First-principles data

Compound; Symmetry; System; Theory; Result
wurtzite gallium nitride; -; B–N defect pair (B(Ga)–N(i)), charge +3, Cs symmetry, atom: the defect's B, with 3 N as neighbours; r2SCAN; "largest principal self-force constant with all other atoms frozen 39.6 eV/Å²; second-largest eigenvalue of the single-atom Hessian (all other atoms frozen) 39.1 eV/Å²; on-site IFC (softest axis, other atoms fixed) 15.9 eV/Å²"
A-lanthanum oxide; -; Si–vacancy defect pair (Si(La)–v(O)), charge +3, at a 4-fold site of O, 6-fold site of O and a 4-fold site of O, C1 symmetry, atom: the defect's Si, with 4 O as neighbours; r2SCAN; "largest principal self-force constant with all other atoms frozen 41.8 eV/Å²; second-largest eigenvalue of the single-atom Hessian (all other atoms frozen) 39.2 eV/Å²; on-site IFC (softest axis, other atoms fixed) 33.7 eV/Å²"
2H-tungsten diselenide; -; Cl–P defect pair (Cl(Se)–P(Se)), 2H polytype, at the measured lattice, charge 0, C3v symmetry, atom: the defect's Cl, with 3 W as neighbours; r2SCAN; "largest principal self-force constant with all other atoms frozen 10.3 eV/Å²; second-largest eigenvalue of the single-atom Hessian (all other atoms frozen) 9.18 eV/Å²; on-site IFC (softest axis, other atoms fixed) 8.99 eV/Å²"
zinc-blende SiGe; F-43m; P on Ge's site next to interstitial O, an ordered alloy, charge +1, Cs symmetry, atom: the defect's O, with 1 Si and 1 Ge as neighbours; r2SCAN; "largest principal self-force constant with all other atoms frozen 49.3 eV/Å²; second-largest eigenvalue of the single-atom Hessian (all other atoms frozen) 5.85 eV/Å²; on-site IFC (softest axis, other atoms fixed) 1.24 eV/Å²"
diamond (carbon); -; Mg–C defect pair (Mg(C)–C(i)), charge -1, C1 but nearly Cs symmetry, atom: the defect's C, with 4 C and 1 Mg as neighbours; r2SCAN; "largest principal self-force constant with all other atoms frozen 56.2 eV/Å²; second-largest eigenvalue of the single-atom Hessian (all other atoms frozen) 40.8 eV/Å²; on-site IFC (softest axis, other atoms fixed) 37.2 eV/Å²"
zircon (ZrSiO4); -; F–H defect pair (F(O)–H(i)), charge 0, C1 symmetry, atom: the defect's H, with 1 Si as neighbours; r2SCAN; "largest principal self-force constant with all other atoms frozen 19.8 eV/Å²; second-largest eigenvalue of the single-atom Hessian (all other atoms frozen) 6.70 eV/Å²; on-site IFC (softest axis, other atoms fixed) 2.02 eV/Å²; H − D isotopic difference in harmonic zero-point vibrational energy (ZPVE) 78 meV"